First-principles data

* Rb$_2$Sn$_2$NH$_3$ (space group P2$_1$/c): r2SCAN+rVV10 electrons per atom (filled shells, Rb 4p) 6.0, band centre from the valence band top (filled shells, Rb 4p) -12.10 eV, electrons per atom (filled shells, Sn 5s) 1.6, band centre from the valence band top (filled shells, Sn 5s) -5.99 eV, electrons per atom (filled shells, Sn 5p) 2.9, band centre from the valence band top (filled shells, Sn 5p) -1.09 eV
* IrRu$_2$Nb (space group P4/mmm): HSE06 calculated band gap 0.00 eV
* TiSc$_3$ (space group P6$_3$/mmc): r2SCAN volume 22.9 Å³ per atom
* GaCo$_4$Ti$_2$Ge (space group R-3m): r2SCAN formation energy -0.50 eV per atom
* SrYGa3 (space group Cmcm): r2SCAN interband ε2 (3 eV) 11, interband ε2 (5 eV) 7.3
* MoPaCeO$_6$ (space group P-31c): r2SCAN+U electrons per atom (filled shells, Ce 5d) 1.3, band centre from the valence band top (filled shells, Ce 5d) -4.09 eV, electrons per atom (filled shells, Ce 4f) 0.9, band centre from the valence band top (filled shells, Ce 4f) -2.07 eV, electrons per atom (filled shells, Pa 6d) 1.6, band centre from the valence band top (filled shells, Pa 6d) -4.41 eV
* Ti$_5$SiSb$_2$ (space group I4/mcm): r2SCAN electrons per atom (filled shells, Sb 5p) 3.8, band centre from the Fermi level (filled shells, Sb 5p) -3.89 eV
* SnPdV$_6$ (space group Pm-3), Sn-119 Moessbauer spectrometry: r2SCAN isomer shift against CaSnO3 or SnO2 (Sn) 1.50 mm/s, quadrupole splitting (Sn) -0.12 mm/s, field gradient Vzz (Sn) 1.49 ×10²¹ V/m², field gradient's asymmetry (Sn) 0.00
* Nd$_2$Te$_4$O$_{11}$ (space group C2/c): r2SCAN shifted to the HSE06 gap refractive index at long wavelengths 2.06, electronic permittivity 4.24, refractive index at 589 nm 2.11, birefringence at long wavelengths 0.220, birefringence at 589 nm 0.246, Abbe number 27
* Fr3PuF7 (space group Cm): r2SCAN hole mass (along a) 11 m_e
* Cs2FeGaS4 (space group C2): r2SCAN+rVV10 hole mass (at 7° from [10−1]) 4.0 m_e, hole mass (at 22° from [101]) 9.6 m_e, hole mass (along b) 14 m_e
* Pt$_2$IrRh$_2$Co$_2$ (space group C2/m): r2SCAN elastic constant (C44) 155 GPa, elastic constant (C55) 98.2 GPa, elastic constant (C66) 141 GPa, elastic constant (C15) -46.2 GPa, elastic constant (C25) -9.0 GPa, elastic constant (C35) 22.6 GPa
* CrGaIn$_2$O$_6$ (space group R3): r2SCAN+U shear modulus 87.5 GPa, Young's modulus 228 GPa, Poisson ratio 0.30, density 6.76 g/cm³, hydrostatic bulk modulus 188 GPa, universal anisotropy index 0.21
* CuSBr (space group P-3m1): r2SCAN+rVV10 states at the Fermi level per eV per atom of its element (Cu 3d) 0.31, states at the Fermi level per eV per atom of its element (S 3p) 0.33, states at the Fermi level per eV per atom of its element (Br 4p) 0.23
* V$_2$MgO$_2$F$_6$ (space group C2): r2SCAN+U field gradient Vzz (Mg) 2.71 ×10²¹ V/m², field gradient's asymmetry (Mg) 0.37, quadrupole coupling size (Mg) 13.1 MHz, highest NQR line (Mg) 3.82 MHz, field gradient Vzz (V) 2.33 ×10²¹ V/m², field gradient's asymmetry (V) 0.75
* NaTlIn2I8 (space group I-4m2): r2SCAN+rVV10 energy above hull 68 meV/atom, cohesive energy 2.42 eV/atom, density 4.37 g/cm³, formation energy with spin-orbit coupling -0.691 eV/atom